Relaxed structures from a DFT study of Sn on Al's site in GaAlSb2 (P-4m2)

They can include metastable forms and reference structures, such as a clean host or a free molecule. Learned potentials proposed many of the starting structures, and made any amorphous part.

A periodic cell (Al11Ga12Sb24Sn, charge +1), relaxed in r2SCAN+rVV10:
48
Lattice="-4.3383 -8.6766 -6.1288 4.3383 -8.6766 6.1288 -8.6766 4.3383 6.1288" pbc="T T T"
Al -6.525 -6.512 -3.031
Sb -2.169 -13.015 -1.526
Sb -6.501 -8.682 -1.516
Sb -6.489 -4.332 -1.529
Sb -2.159 -8.779 -1.422
Sb -2.154 -4.245 -1.427
Ga -4.328 -13.009 0.008
Ga -8.665 -8.674 0.014
Ga -4.371 -8.673 0.046
Ga -8.666 -4.377 -0.02
Ga -4.367 -4.342 0.044
Sb -0.1 -15.198 1.433
Sb -8.543 -2.16 1.436
Sb -4.322 -10.854 1.537
Sb 0.004 -10.86 1.535
Sb -8.657 -6.511 1.533
Sb -4.322 -6.506 1.549
Sb -4.315 -2.163 1.537
Sb 0.005 -2.175 1.532
Sb 0.02 -6.518 1.55
Al -6.495 -10.847 3.064
Al -2.161 -10.833 3.079
Al -10.833 -6.529 3.051
Al -6.496 -6.507 3.079
Al -2.15 -6.498 3.084
Sn -10.829 -2.173 3.058
Al -6.462 -2.171 3.107
Al -2.154 -2.175 3.086
Sb -6.494 -13.013 4.596
Sb -6.493 -8.682 4.598
Sb -2.14 -8.668 4.608
Sb 2.165 -8.679 4.604
Sb -6.485 -4.347 4.618
Sb -2.156 -4.337 4.618
Sb -6.489 0.007 4.611
Ga -8.665 -8.648 6.098
Ga -4.324 -8.624 6.103
Ga -4.319 -4.332 6.145
Ga -8.666 4.287 6.095
Ga 0.013 -8.672 6.15
Ga -8.62 -4.341 6.169
Ga -8.618 -0.022 6.169
Sb -4.32 -6.499 7.663
Sb 0.008 -6.5 7.655
Sb -4.324 -2.164 7.656
Al -6.495 -6.488 9.181
Al -2.155 -6.508 9.201
Al -6.481 -2.17 9.206

A periodic cell (Al11Ga12Sb24Sn, charge -1), relaxed in r2SCAN+rVV10:
48
Lattice="-4.3383 -8.6766 -6.1288 4.3383 -8.6766 6.1288 -8.6766 4.3383 6.1288" pbc="T T T"
Al -6.372 -6.528 -3.181
Al -2.162 -10.895 -3.053
Sb -6.552 -8.65 -1.553
Sb -6.538 -4.397 -1.573
Sb -2.165 -13.046 -1.519
Sb -2.251 -4.201 -1.455
Sb -2.247 -8.845 -1.429
Ga -8.727 -4.388 -0.107
Ga -4.431 -8.691 0.039
Ga -4.428 -4.323 0.034
Ga -0.045 -4.217 0.03
Ga -0.047 -17.242 0.084
Ga -0.035 -13.147 0.1
Ga -0.039 -8.797 0.054
Sb -8.581 -2.154 1.274
Sb -0.015 -6.503 1.443
Sb -4.375 -10.871 1.538
Sb -8.707 -6.493 1.497
Sb -4.355 -6.508 1.534
Sb -4.319 -2.144 1.531
Sb 0 -10.93 1.572
Sb 0.012 -2.1 1.573
Sb 0.304 -15.205 1.694
Al -6.543 -6.507 3.049
Al -2.142 -6.492 3.03
Al 2.131 -6.503 3.033
Al -6.53 -2.145 3.007
Al -6.55 -10.852 3.064
Al -2.189 -10.865 3.078
Al -2.16 -2.162 3.082
Sn -9.492 -2.185 3.965
Sb -6.602 -13.029 4.58
Sb -6.592 -8.667 4.58
Sb -2.158 -8.658 4.555
Sb 2.173 -8.65 4.59
Sb -6.558 -4.336 4.574
Sb -2.189 -4.343 4.593
Sb -6.556 0.04 4.574
Ga -4.369 -8.618 6.006
Ga -0.001 -8.668 6.107
Ga -0.013 -4.351 6.114
Ga -4.382 -4.343 6.102
Ga -4.383 0.019 6.101
Sb -4.351 -6.516 7.617
Sb 0.038 -6.512 7.642
Sb -4.367 -2.164 7.615
Al -6.5 -6.472 9.192
Al -2.164 -6.492 9.151

A periodic cell (Al11Ga12Sb24Sn, atomic moments summing to 0.4 μB), relaxed in r2SCAN+rVV10:
48
Lattice="-4.3383 -8.6766 -6.1288 4.3383 -8.6766 6.1288 -8.6766 4.3383 6.1288" pbc="T T T"
Al -6.512 -6.518 -3.057
Sb -2.171 -13.032 -1.529
Sb -6.493 -8.676 -1.517
Sb -6.482 -4.348 -1.534
Sb -2.161 -8.848 -1.41
Sb -2.149 -4.168 -1.407
Ga -4.326 -13.013 0.014
Ga -8.662 -8.675 0.008
Ga -4.359 -8.691 0.05
Ga -8.662 -4.373 -0.025
Ga -4.354 -4.321 0.042
Sb -0.104 -15.202 1.409
Sb -8.515 -2.166 1.409
Sb -4.327 -10.857 1.549
Sb 0.003 -10.865 1.541
Sb -8.662 -6.512 1.529
Sb -4.322 -6.503 1.533
Sb 0.036 -6.504 1.531
Sb -4.312 -2.162 1.554
Sb 0.017 -2.15 1.554
Al -6.5 -10.851 3.074
Al -2.159 -10.837 3.091
Al 2.166 -10.816 3.061
Al -10.83 -6.546 3.067
Al -6.496 -6.505 3.071
Al -2.138 -6.493 3.064
Sn -10.819 -2.171 3.098
Al -6.466 -2.163 3.107
Al -2.146 -2.174 3.095
Sb -6.501 -13.025 4.594
Sb -6.5 -8.675 4.594
Sb -2.139 -8.658 4.602
Sb 2.163 -8.674 4.594
Sb -6.495 -4.347 4.615
Sb -2.154 -4.341 4.616
Sb -6.5 0.016 4.618
Ga -8.674 -8.656 6.106
Ga 0.017 -8.682 6.149
Ga -4.323 -8.64 6.096
Ga -4.322 -4.337 6.14
Ga -8.675 4.298 6.093
Ga -8.636 -4.353 6.177
Ga -8.629 0.021 6.188
Sb -4.321 -2.167 7.647
Sb -4.342 -6.507 7.654
Sb -0.003 -6.508 7.655
Al -2.173 -6.51 9.191
Al -6.474 -2.171 9.212

A periodic cell (Al23Ga24Sb48Sn, atomic moments summing to 0.5 μB), relaxed in r2SCAN+rVV10:
96
Lattice="8.6766 0 -12.2576 4.3383 13.0149 -6.1288 8.6766 4.3383 12.2576" pbc="T T T"
Sb 10.842 8.673 -13.783
Sb 10.838 13.005 -13.784
Sb 15.187 12.905 -13.682
Ga 13.006 8.672 -12.263
Ga 12.967 13.009 -12.227
Sb 8.558 2.181 -10.829
Sb 8.669 6.519 -10.731
Sb 13.02 6.514 -10.728
Sb 8.679 10.845 -10.734
Sb 13.013 10.837 -10.719
Sb 17.354 15.183 -10.709
Sn 10.844 2.167 -9.198
Al 10.844 6.546 -9.219
Al 10.841 10.842 -9.193
Al 15.181 10.844 -9.182
Al 15.182 15.183 -9.178
Sb 6.496 4.346 -7.655
Sb 6.503 8.68 -7.654
Sb 6.506 13.014 -7.668
Sb 10.853 13.017 -7.651
Sb 10.844 4.455 -7.562
Sb 10.845 8.689 -7.639
Sb 15.184 8.679 -7.643
Sb 15.184 13.016 -7.644
Ga 8.67 12.967 -6.158
Ga 8.63 4.329 -6.104
Ga 13.06 4.327 -6.1
Ga 8.668 8.664 -6.138
Ga 13.019 8.673 -6.127
Ga 13.017 13.009 -6.125
Ga 17.355 13.007 -6.128
Sb 4.344 2.168 -4.608
Sb 8.674 2.169 -4.585
Sb 4.342 6.509 -4.606
Sb 8.675 6.516 -4.594
Sb 13.014 6.514 -4.593
Sb 4.334 10.839 -4.602
Sb 8.684 10.835 -4.6
Sb 13.012 10.848 -4.603
Sb 17.35 10.846 -4.604
Sb 13.028 15.189 -4.604
Sb 17.353 15.181 -4.601
Al 6.498 2.166 -3.062
Al 6.505 6.511 -3.066
Al 10.844 6.506 -3.058
Al 15.188 6.51 -3.066
Al 6.508 10.805 -3.089
Al 10.851 10.837 -3.063
Al 15.181 10.853 -3.074
Al 15.191 15.183 -3.06
Al 19.518 15.172 -3.069
Al 10.889 15.181 -3.035
Sb 2.166 4.338 -1.544
Sb 6.521 4.345 -1.53
Sb 10.847 4.343 -1.516
Sb 15.171 4.344 -1.529
Sb 6.507 8.674 -1.508
Sb 10.842 8.678 -1.517
Sb 15.162 8.688 -1.535
Sb 10.853 13.006 -1.519
Sb 15.181 13.017 -1.524
Ga 8.68 4.339 0.004
Ga 13.013 4.329 0.006
Ga 4.335 4.381 -0.041
Ga 8.68 8.671 0.007
Ga 13.009 8.676 0.004
Ga 17.346 8.726 -0.046
Ga 8.724 13.004 0.042
Ga 13.021 13.01 0.002
Ga 17.352 13.014 -0.011
Ga 17.35 17.345 -0.001
Sb 4.46 2.178 1.436
Sb 8.675 6.51 1.532
Sb 13.001 6.51 1.524
Sb 8.678 10.834 1.55
Sb 13.011 10.849 1.528
Sb 13.011 15.184 1.525
Al 6.511 6.513 3.067
Al 10.84 6.505 3.07
Al 15.144 6.503 3.086
Al 10.852 10.839 3.075
Al 15.178 10.848 3.061
Al 10.854 15.177 3.071
Al 15.184 15.174 3.052
Sb 6.519 4.349 4.609
Sb 10.847 4.341 4.608
Sb 10.846 8.676 4.61
Sb 10.843 13.015 4.611
Ga 8.686 4.332 6.132
Ga 8.68 8.671 6.128
Ga 13.01 8.669 6.128
Ga 13.015 13.005 6.121
Ga 13.014 17.305 6.093
Sb 8.675 6.51 7.654
Al 10.849 6.501 9.176
Al 10.846 10.849 9.178

A periodic cell (Al23Ga24Sb48Sn, charge +1), relaxed in r2SCAN+rVV10:
96
Lattice="8.6766 0 -12.2576 4.3383 13.0149 -6.1288 8.6766 4.3383 12.2576" pbc="T T T"
Sb 10.847 8.672 -13.784
Sb 10.836 13.004 -13.783
Sb 15.184 12.907 -13.695
Ga 13.014 8.68 -12.266
Ga 12.971 13.014 -12.227
Sb 8.562 2.164 -10.827
Sb 8.668 6.513 -10.74
Sb 13.02 6.514 -10.736
Sb 8.677 10.841 -10.739
Sb 13.015 10.834 -10.727
Sb 17.349 15.182 -10.721
Sn 10.845 2.171 -9.198
Al 10.843 6.541 -9.222
Al 10.842 10.844 -9.198
Al 15.186 10.844 -9.19
Al 15.181 15.182 -9.179
Sb 6.499 4.346 -7.658
Sb 6.508 8.677 -7.654
Sb 10.849 8.684 -7.651
Sb 15.187 8.676 -7.651
Sb 6.508 13.008 -7.673
Sb 10.855 13.012 -7.662
Sb 10.845 4.446 -7.567
Sb 15.188 13.009 -7.649
Ga 8.676 12.971 -6.164
Ga 8.632 4.338 -6.1
Ga 13.06 4.338 -6.098
Ga 8.676 8.668 -6.137
Ga 13.02 8.677 -6.132
Ga 13.018 13.013 -6.13
Ga 17.357 13.011 -6.128
Sb 4.338 2.166 -4.608
Sb 8.676 2.169 -4.593
Sb 4.341 6.502 -4.611
Sb 8.674 6.514 -4.598
Sb 13.018 6.517 -4.598
Sb 4.331 10.833 -4.61
Sb 8.682 10.835 -4.609
Sb 13.014 10.846 -4.613
Sb 17.351 10.843 -4.61
Sb 13.025 15.181 -4.607
Sb 17.355 15.179 -4.608
Al 6.498 2.169 -3.064
Al 6.502 6.509 -3.067
Al 10.847 6.506 -3.061
Al 15.191 6.508 -3.064
Al 6.506 10.811 -3.092
Al 10.851 10.837 -3.067
Al 15.181 10.852 -3.074
Al 15.191 15.182 -3.062
Al 19.518 15.176 -3.066
Al 10.882 15.182 -3.037
Sb 2.166 4.34 -1.546
Sb 6.517 4.34 -1.531
Sb 10.846 4.34 -1.521
Sb 15.171 4.333 -1.535
Sb 6.51 8.67 -1.52
Sb 10.845 8.674 -1.522
Sb 15.172 8.682 -1.536
Sb 10.858 13.003 -1.523
Sb 15.186 13.012 -1.527
Ga 8.678 4.336 0.003
Ga 13.013 4.332 0.004
Ga 4.334 4.382 -0.037
Ga 8.68 8.671 0.001
Ga 13.014 8.674 0.001
Ga 17.35 8.717 -0.038
Ga 8.722 13.013 0.032
Ga 13.027 13.009 0.003
Ga 17.356 13.018 -0.009
Ga 17.348 17.349 0.004
Sb 4.451 2.17 1.432
Sb 8.675 6.503 1.522
Sb 13.002 6.504 1.52
Sb 8.682 10.833 1.532
Sb 13.012 10.841 1.521
Sb 13.012 15.178 1.518
Al 6.511 6.514 3.063
Al 10.839 6.505 3.068
Al 15.146 6.505 3.088
Al 10.852 10.84 3.071
Al 15.178 10.852 3.06
Al 10.851 15.174 3.064
Al 15.184 15.173 3.052
Sb 6.52 4.347 4.605
Sb 10.849 4.335 4.604
Sb 10.848 8.672 4.606
Sb 10.845 13.01 4.605
Ga 8.688 4.334 6.133
Ga 8.681 8.675 6.127
Ga 13.011 8.671 6.131
Ga 13.016 13.004 6.122
Ga 13.013 17.304 6.089
Sb 8.674 6.506 7.647
Al 10.844 6.505 9.18
Al 10.845 10.853 9.18

A periodic cell (Al11Ga12Sb24Sn, net moment 1 μB), relaxed in HSE06:
48
Lattice="-4.3383 -8.6766 -6.1288 4.3383 -8.6766 6.1288 -8.6766 4.3383 6.1288" pbc="T T T"
Al -6.509 -6.518 -3.056
Sb -2.174 -13.034 -1.536
Sb -6.496 -8.678 -1.523
Sb -6.48 -4.346 -1.54
Sb -2.16 -8.847 -1.416
Sb -2.152 -4.17 -1.414
Ga -4.326 -13.015 0.018
Ga -8.663 -8.678 0.012
Ga -4.361 -8.688 0.048
Ga -8.664 -4.371 -0.027
Ga -4.354 -4.323 0.046
Sb -0.104 -15.199 1.413
Sb -8.512 -2.169 1.418
Sb -8.663 -6.51 1.533
Sb -4.319 -6.506 1.542
Sb 0.035 -6.501 1.534
Sb -4.327 -10.854 1.552
Sb 0.006 -10.867 1.55
Sb -4.313 -2.159 1.558
Sb 0.02 -2.153 1.562
Al -6.498 -10.85 3.075
Al -2.159 -10.837 3.088
Al 2.169 -10.816 3.062
Al -10.828 -6.546 3.068
Al -6.496 -6.505 3.069
Al -2.136 -6.493 3.065
Sn -10.819 -2.171 3.095
Al -6.464 -2.163 3.108
Al -2.146 -2.175 3.093
Sb -6.504 -13.027 4.587
Sb -6.499 -8.674 4.588
Sb -2.142 -8.659 4.595
Sb 2.165 -8.673 4.588
Sb -6.498 -4.349 4.609
Sb -2.152 -4.339 4.61
Sb -6.499 0.018 4.612
Ga -8.675 -8.653 6.104
Ga 0.015 -8.679 6.147
Ga -4.324 -8.642 6.1
Ga -4.323 -4.335 6.138
Ga -8.676 4.296 6.097
Ga -8.636 -4.355 6.181
Ga -8.631 0.023 6.186
Sb -4.343 -6.504 7.657
Sb 0 -6.511 7.664
Sb -4.317 -2.169 7.655
Al -2.173 -6.511 9.189
Al -6.475 -2.172 9.209

A periodic cell (Al11Ga12Sb24Sn, charge +1), relaxed in DD-RSH-CAM:
48
Lattice="-4.3383 -8.6766 -6.1288 4.3383 -8.6766 6.1288 -8.6766 4.3383 6.1288" pbc="T T T"
Al -6.522 -6.511 -3.03
Sb -2.172 -13.017 -1.542
Sb -6.504 -8.684 -1.531
Sb -6.488 -4.331 -1.543
Sb -2.157 -8.777 -1.437
Sb -2.157 -4.246 -1.443
Ga -4.328 -13.012 0.012
Ga -8.666 -8.676 0.017
Ga -4.372 -8.67 0.044
Ga -8.667 -4.375 -0.022
Ga -4.367 -4.343 0.048
Sb -0.101 -15.195 1.446
Sb -4.323 -10.852 1.549
Sb -8.658 -6.508 1.546
Sb -8.541 -2.162 1.453
Sb 0.008 -2.178 1.549
Sb 0.007 -10.862 1.552
Sb -4.32 -6.508 1.566
Sb 0.019 -6.516 1.563
Sb -4.316 -2.16 1.55
Al -6.493 -10.846 3.066
Al -2.161 -10.834 3.077
Al -10.831 -6.528 3.052
Al -6.496 -6.507 3.076
Al -2.148 -6.498 3.085
Sn -10.829 -2.173 3.055
Al -6.46 -2.171 3.109
Al -2.154 -2.176 3.083
Sb -6.497 -13.015 4.581
Sb -6.491 -8.681 4.583
Sb -2.143 -8.669 4.593
Sb 2.167 -8.678 4.589
Sb -6.488 -4.349 4.602
Sb -2.155 -4.336 4.604
Sb -6.487 0.009 4.597
Ga 0.012 -8.67 6.148
Ga -8.666 -8.646 6.096
Ga -4.324 -8.626 6.107
Ga -4.321 -4.329 6.143
Ga -8.666 4.285 6.099
Ga -8.62 -4.343 6.174
Ga -8.62 -0.02 6.167
Sb -4.32 -6.496 7.676
Sb 0.011 -6.503 7.672
Sb -4.321 -2.166 7.673
Al -6.493 -6.487 9.182
Al -2.155 -6.509 9.198
Al -6.482 -2.17 9.203

A periodic cell (Al11Ga12Sb24Sn, net moment 1 μB), relaxed in DD-RSH-CAM:
48
Lattice="-4.3383 -8.6766 -6.1288 4.3383 -8.6766 6.1288 -8.6766 4.3383 6.1288" pbc="T T T"
Al -6.51 -6.518 -3.056
Sb -2.174 -13.033 -1.545
Sb -6.496 -8.677 -1.532
Sb -6.48 -4.346 -1.548
Sb -2.159 -8.847 -1.425
Sb -2.152 -4.17 -1.422
Ga -4.326 -13.015 0.018
Ga -8.663 -8.678 0.012
Ga -4.361 -8.688 0.048
Ga -8.664 -4.371 -0.026
Ga -4.354 -4.323 0.046
Sb -0.105 -15.199 1.422
Sb -8.513 -2.169 1.426
Sb -8.663 -6.51 1.542
Sb 0.035 -6.501 1.543
Sb -4.328 -10.854 1.561
Sb 0.005 -10.867 1.559
Sb -4.319 -6.505 1.55
Sb -4.313 -2.16 1.567
Sb 0.02 -2.153 1.57
Al -6.498 -10.85 3.075
Al -2.159 -10.837 3.088
Al 2.168 -10.816 3.062
Al -10.828 -6.546 3.068
Al -6.496 -6.505 3.069
Al -2.136 -6.493 3.065
Sn -10.819 -2.171 3.095
Al -6.464 -2.163 3.108
Al -2.146 -2.174 3.093
Sb -6.504 -13.027 4.578
Sb -6.499 -8.674 4.579
Sb -2.142 -8.659 4.586
Sb 2.165 -8.673 4.579
Sb -6.498 -4.349 4.6
Sb -2.152 -4.339 4.601
Sb -6.499 0.018 4.603
Ga -8.675 -8.654 6.104
Ga 0.015 -8.679 6.147
Ga -4.323 -8.642 6.1
Ga -4.323 -4.335 6.138
Ga -8.676 4.296 6.097
Ga -8.636 -4.355 6.181
Ga -8.631 0.023 6.186
Sb -4.343 -6.505 7.666
Sb 0 -6.511 7.672
Sb -4.318 -2.169 7.664
Al -2.173 -6.511 9.189
Al -6.475 -2.172 9.209

A periodic cell (Al11Ga12Sb24Sn, charge -1), relaxed in DD-RSH-CAM:
48
Lattice="-4.3383 -8.6766 -6.1288 4.3383 -8.6766 6.1288 -8.6766 4.3383 6.1288" pbc="T T T"
Sb -3.991 -6.529 -4.382
Al -6.363 -6.529 -3.208
Sb -6.544 -8.634 -1.566
Sb -6.534 -4.413 -1.595
Sb -2.162 -13.038 -1.533
Sb -2.251 -4.194 -1.467
Sb -2.243 -8.853 -1.441
Ga -8.722 -4.39 -0.11
Ga -4.426 -8.692 0.038
Ga -4.429 -4.323 0.028
Ga -0.055 -4.21 0.038
Ga -0.054 -17.208 0.09
Ga -0.043 -13.183 0.105
Ga -0.043 -8.804 0.059
Sb -8.582 -2.15 1.279
Sb -0.008 -6.505 1.44
Sb -8.697 -6.499 1.506
Sb -4.354 -6.505 1.538
Sb -4.307 -2.15 1.543
Sb -0.008 -10.954 1.569
Sb -4.368 -10.872 1.552
Sb 0.007 -2.073 1.573
Al -2.137 -6.492 3.022
Al 2.128 -6.505 3.039
Al -6.527 -2.146 3
Al -6.548 -10.854 3.069
Al -2.184 -10.868 3.083
Al -10.844 -6.557 3.064
Al -6.536 -6.499 3.057
Al -2.155 -2.157 3.088
Sn -9.498 -2.181 3.972
Sb -2.157 -8.654 4.547
Sb -6.607 -13.031 4.578
Sb -6.604 -8.668 4.574
Sb 2.172 -8.658 4.579
Sb -6.569 -4.322 4.569
Sb -2.194 -4.346 4.583
Sb -6.577 0.023 4.57
Ga -4.373 -8.612 6.004
Ga 0 -8.671 6.11
Ga -4.385 -4.34 6.102
Ga -0.012 -4.347 6.112
Ga -4.386 0.013 6.091
Sb -4.349 -6.515 7.632
Sb -4.37 -2.161 7.63
Sb 0.026 -6.508 7.652
Al -6.509 -6.473 9.182
Al -2.167 -6.5 9.162

A periodic cell (Al11Ga12Sb24Sn, charge +1), relaxed in HSE06:
48
Lattice="-4.3383 -8.6766 -6.1288 4.3383 -8.6766 6.1288 -8.6766 4.3383 6.1288" pbc="T T T"
Al -6.522 -6.511 -3.031
Sb -2.172 -13.017 -1.533
Sb -6.504 -8.684 -1.522
Sb -6.488 -4.331 -1.534
Sb -2.157 -8.778 -1.428
Sb -2.157 -4.246 -1.433
Ga -4.328 -13.012 0.012
Ga -8.666 -8.677 0.017
Ga -4.372 -8.67 0.044
Ga -8.668 -4.374 -0.022
Ga -4.367 -4.344 0.048
Sb -0.1 -15.195 1.436
Sb -8.541 -2.162 1.444
Sb -4.322 -10.852 1.539
Sb 0.006 -10.862 1.544
Sb -8.658 -6.508 1.536
Sb -4.315 -2.16 1.54
Sb 0.007 -2.178 1.541
Sb -4.32 -6.508 1.557
Sb 0.019 -6.516 1.553
Al -6.493 -10.847 3.065
Al -2.162 -10.834 3.077
Al -10.831 -6.529 3.052
Al -6.497 -6.507 3.077
Al -2.148 -6.498 3.085
Sn -10.83 -2.173 3.056
Al -6.46 -2.171 3.108
Al -2.154 -2.176 3.084
Sb -6.497 -13.015 4.59
Sb -6.491 -8.681 4.593
Sb -2.143 -8.669 4.602
Sb 2.167 -8.678 4.598
Sb -6.488 -4.349 4.612
Sb -2.154 -4.336 4.614
Sb -6.487 0.008 4.606
Ga 0.011 -8.67 6.148
Ga -8.666 -8.645 6.096
Ga -4.324 -8.626 6.107
Ga -4.321 -4.328 6.142
Ga -8.667 4.285 6.099
Ga -8.62 -4.343 6.174
Ga -8.62 -0.019 6.167
Sb -4.32 -6.496 7.666
Sb 0.011 -6.502 7.663
Sb -4.322 -2.166 7.664
Al -6.493 -6.487 9.182
Al -2.155 -6.509 9.199
Al -6.482 -2.17 9.204

A periodic cell (Al11Ga12Sb24Sn, atomic moments summing to 0.4 μB), relaxed in HSE06:
48
Lattice="-4.3383 -8.6766 -6.1288 4.3383 -8.6766 6.1288 -8.6766 4.3383 6.1288" pbc="T T T"
Al -6.509 -6.52 -3.067
Sn -2.143 -6.506 -3.02
Sb -2.172 -13.034 -1.538
Sb -6.494 -8.674 -1.519
Sb -6.479 -4.353 -1.545
Sb -2.161 -8.858 -1.408
Sb -2.155 -4.154 -1.402
Ga -4.326 -13.015 0.013
Ga -8.666 -8.676 0.008
Ga -4.359 -8.696 0.049
Ga -8.655 -4.371 -0.028
Ga -4.357 -4.314 0.046
Ga 0.041 -4.309 0.057
Sb -0.098 -15.2 1.415
Sb -8.524 -2.169 1.414
Sb -8.659 -6.51 1.533
Sb -4.317 -6.504 1.533
Sb 0.033 -6.502 1.526
Sb -4.333 -10.861 1.557
Sb 0.014 -10.869 1.552
Sb -4.31 -2.154 1.563
Sb 0.027 -2.148 1.562
Al -6.504 -10.853 3.078
Al -2.157 -10.841 3.085
Al 2.173 -10.814 3.068
Al -10.825 -6.545 3.072
Al -6.489 -6.505 3.07
Al -2.135 -6.492 3.061
Al -6.47 -2.161 3.096
Al -2.139 -2.17 3.092
Sb -6.501 -13.026 4.597
Sb -6.502 -8.675 4.595
Sb -2.141 -8.657 4.59
Sb 2.166 -8.67 4.589
Sb -6.499 -4.342 4.608
Sb -2.154 -4.339 4.61
Sb -6.504 0.011 4.613
Ga -8.681 -8.657 6.106
Ga 0.014 -8.679 6.142
Ga -4.318 -8.645 6.096
Ga -4.326 -4.34 6.136
Ga -8.679 4.3 6.098
Ga -8.64 -4.36 6.178
Sb -4.337 -6.51 7.658
Sb -0.005 -6.511 7.659
Sb -4.324 -2.17 7.652
Al -2.17 -6.511 9.194
Al -6.481 -2.172 9.208

A periodic cell (Al11Ga12Sb24Sn, charge -1), relaxed in HSE06:
48
Lattice="-4.3383 -8.6766 -6.1288 4.3383 -8.6766 6.1288 -8.6766 4.3383 6.1288" pbc="T T T"
Al -6.386 -6.528 -3.191
Al -2.169 -10.893 -3.063
Sb -6.539 -8.642 -1.554
Sb -6.532 -4.403 -1.582
Sb -2.165 -13.037 -1.53
Sb -2.239 -4.194 -1.453
Sb -2.232 -8.853 -1.432
Ga -8.715 -4.384 -0.103
Ga -4.416 -8.693 0.037
Ga -4.421 -4.32 0.027
Ga -0.046 -4.216 0.04
Ga -0.05 -17.229 0.075
Ga -0.039 -13.162 0.09
Ga -0.036 -8.797 0.059
Sb -8.578 -2.151 1.286
Sb -0.01 -6.506 1.445
Sb -4.37 -10.871 1.547
Sb -8.7 -6.499 1.5
Sb -4.358 -6.504 1.529
Sb -4.312 -2.15 1.536
Sb -0.007 -10.943 1.563
Sb 0.006 -2.083 1.567
Sb 0.288 -15.206 1.701
Al -2.144 -6.494 3.023
Al 2.129 -6.506 3.042
Al -6.525 -2.147 3.007
Al -6.55 -10.855 3.066
Al -2.184 -10.865 3.08
Al -6.538 -6.5 3.055
Al -2.157 -2.158 3.085
Sn -9.51 -2.181 3.965
Sb -6.592 -13.031 4.581
Sb -6.589 -8.668 4.577
Sb -2.158 -8.654 4.553
Sb 2.168 -8.661 4.583
Sb -6.56 -4.326 4.578
Sb -2.191 -4.346 4.588
Sb -6.57 0.025 4.575
Ga -4.367 -8.618 6.012
Ga -0.001 -8.672 6.11
Ga -4.379 -4.34 6.105
Ga -0.011 -4.344 6.112
Ga -4.383 0.014 6.093
Sb -4.352 -6.516 7.626
Sb 0.02 -6.507 7.641
Sb -4.372 -2.16 7.623
Al -6.511 -6.477 9.185
Al -2.169 -6.499 9.161

A periodic cell (Al11Ga12Sb24Sn, charge +1), relaxed in DD-RSH-CAM:
48
Lattice="-4.3383 -8.6766 -6.1288 4.3383 -8.6766 6.1288 -8.6766 4.3383 6.1288" pbc="T T T"
Al -6.525 -6.51 -3.035
Sb -2.173 -13.023 -1.544
Sb -2.163 -8.803 -1.476
Sb -6.465 -8.673 -1.511
Sb -6.495 -4.338 -1.542
Sb -2.133 -4.259 -1.472
Ga -4.337 -13.013 0.001
Ga -8.683 -4.453 -0.02
Ga -4.342 -4.335 0.008
Ga -4.302 -8.677 0.084
Sb -0.105 -15.142 1.435
Sb -8.568 -2.217 1.447
Sb -8.658 -6.55 1.55
Sb -4.31 -6.489 1.549
Sb 0.004 -6.516 1.548
Sb -0.005 -2.142 1.54
Sb -4.328 -10.861 1.556
Sb -0.006 -10.81 1.56
Sb -4.316 -2.175 1.552
Al -10.846 -6.561 3.028
Al -6.503 -10.836 3.07
Al -2.175 -10.827 3.092
Al -6.481 -6.489 3.072
Al -2.154 -6.506 3.091
Sn -10.852 -2.206 3.053
Al -6.471 -2.183 3.096
Al -2.159 -2.159 3.091
Sb -6.507 -13.018 4.577
Sb -6.495 -8.663 4.58
Sb -2.125 -8.67 4.622
Sb 2.168 -8.673 4.589
Sb -6.461 -4.342 4.623
Sb -2.157 -4.332 4.597
Sb -6.498 0.001 4.588
Ga -4.33 -8.673 6.113
Ga -8.669 -8.56 6.102
Ga -8.652 -4.332 6.131
Ga -4.331 -0.013 6.12
Ga 0.054 -8.668 6.204
Ga -4.276 -4.339 6.203
Ga -8.609 0.002 6.204
Sb -4.327 -6.532 7.669
Sb 0.005 -6.487 7.681
Sb -4.326 -2.158 7.676
Al -6.494 -6.477 9.175
Al -2.169 -6.512 9.195
Al -6.495 -2.175 9.191
Ga -4.336 -4.342 12.236

A periodic cell (Al11Ga12Sb24Sn, atomic moments summing to 0.5 μB), relaxed in DD-RSH-CAM:
48
Lattice="-4.3383 -8.6766 -6.1288 4.3383 -8.6766 6.1288 -8.6766 4.3383 6.1288" pbc="T T T"
Al -6.515 -6.51 -3.069
Sn -2.179 -6.543 -3.053
Sb -2.179 -13.036 -1.557
Sb -6.493 -4.351 -1.551
Sb -6.465 -8.663 -1.517
Sb -2.162 -8.882 -1.441
Sb -2.126 -4.178 -1.434
Ga -4.335 -13.014 0.001
Ga -8.682 -4.447 -0.022
Ga -4.337 -4.326 0.006
Ga -4.299 -8.693 0.082
Sb -0.138 -15.143 1.387
Sb -8.535 -2.22 1.415
Sb -4.307 -6.492 1.539
Sb 0.019 -6.513 1.535
Sb -4.335 -10.865 1.568
Sb 0.002 -10.82 1.568
Sb -8.662 -6.546 1.554
Sb -4.309 -2.174 1.565
Sb 0.017 -2.132 1.556
Al -6.504 -10.84 3.08
Al -2.169 -10.829 3.095
Al 2.166 -10.81 3.074
Al -10.844 -6.566 3.052
Al -6.478 -6.49 3.066
Al -2.142 -6.499 3.076
Al -6.474 -2.174 3.08
Al -2.144 -2.153 3.091
Sb -6.515 -13.027 4.578
Sb -6.499 -8.659 4.58
Sb -2.125 -8.658 4.614
Sb 2.17 -8.665 4.584
Sb -6.463 -4.338 4.615
Sb -2.156 -4.329 4.595
Sb -6.503 0.004 4.591
Ga -4.328 -8.681 6.112
Ga -8.682 -8.57 6.098
Ga -8.656 -4.345 6.131
Ga -4.329 -0.008 6.121
Ga 0.056 -8.673 6.203
Ga -4.279 -4.343 6.202
Ga -8.613 0.02 6.213
Sb -4.348 -6.535 7.672
Sb -0.012 -6.492 7.681
Sb -4.324 -2.158 7.673
Al -2.186 -6.513 9.19
Al -6.492 -2.178 9.201
Ga -4.34 -4.338 12.239
